ZrPdAl2(1 3 0) surface [Cmcm, no. 63] by r2SCAN → γ_surf 1.72 J m-2